compound, space group, theory, net magnetic moment μ [Bohr magnetons per atom]
Ba₂HfLi₂S₅, C2/m, r2SCAN meta-GGA, 0.0